Cu1 O1 Rb1 (Cmcm); DFT (PBE); crystallographic density Dx 3.69 g/cm3; energy relative to competing phases -58 meV/atom; cohesive energy 3.43 eV atom⁻¹
Fe7 K2 O11 (P1); r²SCAN+U; crystallographic density Dx 3.69 g/cm3; energy relative to competing phases 164 meV/atom
TaRh2 (Pnma); r2SCAN meta-GGA; crystallographic density Dx 14.16 g/cm3; cohesive energy 6.90 eV atom⁻¹; density of states at the Fermi level 0.427 per eV per atom
Ca1 La1 Tl1 (Pnma), ISPIN = 1; r2SCAN meta-GGA; crystallographic density Dx 6.38 g/cm3; cohesive energy 3.15 eV atom⁻¹; density of states at the Fermi level 0.25 per eV per atom
Al3 Mn8 Nb3 Zn2 (I4/mmm); r2SCAN meta-GGA; crystallographic density Dx 6.52 g/cm3; cohesive energy 3.85 eV atom⁻¹; density of states at the Fermi level 0.601 per eV per atom
Al1 Be1 Rh1 (P4/nmm); r2SCAN meta-GGA; crystallographic density Dx 6.41 g/cm3; cohesive energy 4.92 eV atom⁻¹; density of states at the Fermi level 0.212 per eV per atom
Cu3 Mn1 O5 (C2/m); r2SCAN meta-GGA; crystallographic density Dx 5.82 g/cm3; cohesive energy 4.29 eV atom⁻¹
Au1 S2 Tl1 (P4/mbm); r2SCAN meta-GGA; crystallographic density Dx 7.67 g/cm3; energy relative to competing phases 12 meV/atom; cohesive energy 3.10 eV atom⁻¹
Co4 Lu1 Mn1 (P6/mmm); r2SCAN meta-GGA; crystallographic density Dx 9.25 g/cm3; energy relative to competing phases 35 meV/atom; cohesive energy 4.54 eV atom⁻¹; density of states at the Fermi level 0.63 per eV per atom
Mg2Be5Se2I10 (P1); r2SCAN meta-GGA; crystallographic density Dx 4.20 g/cm3; energy relative to competing phases 65 meV/atom; cohesive energy 2.94 eV atom⁻¹
NaCrTe2 (Fd-3m); r2SCAN meta-GGA; crystallographic density Dx 5.28 g/cm3; energy relative to competing phases 34 meV/atom; cohesive energy 3.01 eV atom⁻¹
Au4 Gd1 In3 (Im-3m); DFT (PBE); crystallographic density Dx 12.15 g/cm3; energy relative to competing phases 117 meV/atom; cohesive energy 3.21 eV atom⁻¹; density of states at the Fermi level 0.48 per eV per atom